When trigonal Sn2Ge7Si3 (space group P3m1) is calculated with r²SCAN, the length of lattice vector a is 4.063 Å, the unit-cell parameter c is 20.15 Å, the crystallographic density Dx is 4.785 g cm⁻³, the average nearest-neighbor distance is 2.455 Å, the smallest first-neighbour distance of silicon is 2.362 Å and the longest center-to-vertex distance in the Si coordination polyhedron is 2.540 Å.
When rock-salt MgSe (space group Fm-3m) (-1.5% uniaxial strain along [111]) is calculated with r²SCAN, the length of lattice vector a is 5.457 Å, the crystallographic density Dx is 4.223 g cm⁻³, the average nearest-neighbor distance is 2.728 Å, the smallest first-neighbour distance of selenium is 2.728 Å, the longest center-to-vertex distance in the Se coordination polyhedron is 2.728 Å and the average lateral strain is 0.321 %. Experiment gives unstrained MgSe (rock salt, Fm-3m) a density of 4.2 g/cm³. Experiment gives unstrained MgSe (rock-salt, Fm-3m) a = 5.45 Å (298 K).
When trigonal InSiS3 (space group P-31m) is calculated with HSE06+D3, the length of lattice vector a is 6.190 Å, the unit-cell parameter c is 6.707 Å, the crystallographic density Dx is 3.568 g cm⁻³ and the average nearest-neighbor distance is 2.235 Å.
When monoclinic InAg3CaSr (space group Cm) is calculated with r²SCAN, the length of lattice vector a is 10.99 Å, the b-axis lattice constant is 4.898 Å, the unit-cell parameter c is 7.665 Å, the crystallographic density Dx is 6.191 g cm⁻³, the average nearest-neighbor distance is 2.959 Å and the mean bond length at the Sr site for 16-fold coordination is 3.565 Å.